Simulation summary

PtTiNb2S8 (space group P3m1), W substituting for Nb (site 2 of 2), 1 in 8 by rVV10 → substitution energy 1.7 eV
Sc5As4Se (space group I4/m), neutral V_Sc (next to 4 As and 2 Se), 30-atom cell, μi = μi(pure element) by PET-OMAD-S (machine-learned potential) → energy of formation 3.8 eV
Ga5N2PAs2(11-20) surface (space group R3m), 5.5-Å-thick slab by PBEsol → average nearest-neighbor distance ⟨dNN⟩ 2.140 Å, z_max − z_min of the slab's atomic positions 4.578 Å, minimum interatomic distance 1.868 Å
indium(III) tungstate (In2W3O12) (space group Pbcn), (100) surface plane, 13.5-Å-thick slab by PBEsol → surface energy σ 0.3 J m-2
SrHfP2(11-20) surface (space group R3m), 9.6-Å-thick slab by PBEsol → electron work function 3.5 eV
CaInN (space group P4/nmm) by r²SCAN+D3(BJ) → density of electronic states g(E) within roughly 0.2 eV on either side of the Fermi level 0.115 states/eV per atom
Ta3Te5Se (space group Cm) by HSE06+D3(BJ) → volume per atom 23 Å3/atom
ordered SrSe0.8Te0.2 (space group I4/m), S_Se, 1 of 16 replaced by r²SCAN+D4 → calculated largest gap near EF 2.507 eV, calculated E_gap (HOMO-LUMO) 2.507 eV
Si4C3Sn (space group R3m), neutral Si vacancy (next to 4 C), 32-atom cell by PBEsol → density of electronic states g(E) within roughly 0.4 eV on either side of the Fermi level 0.214 states/eV per atom
Mg9In2Sn (space group P4/mmm), neutral V_Mg (site 4 of 4), supercell size: 24 atoms by r²SCAN → mean outward NN displacement Δr around the defect -0.038 Å, largest displacement magnitude among host-lattice atoms 0.141 Å
Hf3Rh4In (space group R-3m), neutral Hf-on-Rh antisite (8-fold site), 32-atom cell by PBEsol → density of electronic states g(E) within roughly 0.4 eV on either side of the Fermi level 0.728 states/eV per atom
TiTa2 (space group I4/mmm) by r²SCAN+SOC → density of electronic states g(E) within roughly 0.4 eV on either side of the Fermi level 1.546 states/eV per atom